Calculated properties

formula & symmetry & system & functional & remark & result \\
\hline
SeOCl$_2$ & P2$_1$/m & - & r²SCAN+D3(BJ) & - & distance from selenium to the closest atom in its first coordination shell 1.610 Å; largest Se–ligand distance in the first coordination shell 1.610 Å \\
vanadium monoselenide & P6$_3$/mmc & (10-10) in-plane biaxial strain of +2.4% & DFT-PBEsol & not the ground state & D(E) averaged from about 0.2 eV below to about 0.2 eV above E$_F$ 1.027 states/eV per atom; average Fermi velocity 2.208 10⁵ m/s; spin polarization near the Fermi level 50.34 %; largest single-site spin moment (m$_{max}$) 1.873 Bohr magnetons; strain energy 7.663 meV/atom; mean in-plane stress σ$_∥$ (positive = tensile) 3.085 GPa \\
AlGaSnBi$_2$ & P4$_2$/mmc & - & DFT-HSE06 & doubtful: it includes the strain energy of another functional's geometry & formation energy 0.2 eV per atom \\
LaScAl$_2$O$_6$ & Imm2 & (001) in-plane biaxial strain of -1.6% & DFT-r2SCAN & - & harmonic average of the effective mass of holes over crystal directions 1.056 m0; strain energy 7.163 meV/atom; mean in-plane stress σ$_∥$ (positive = tensile) -6.838 GPa \\